DFT results

Formula; Symmetry; System; Method; Surface energy [J/m2]
YCo(CN)6; P63/mmc; (10-10) surface, ending in 2 N over Y; r2SCAN meta-GGA; 0.67